crystal  symmetry  functional  remark  formation energy referenced to the P63/mmc phases of MgTe and NiTe [meV per atom]
Ni2MgTe3  P6322, hexagonal  LDA  doubtful: it includes the strain energy of another functional's geometry  197.1